First-principles data

TASK gives a Pd atom occupying a Ca lattice site in brownmillerite dicalcium aluminate (1/8 substitution) a total magnetization of the cell of 1.996 μB and a maximum spin magnetic moment on a single atom of 1.352 μB.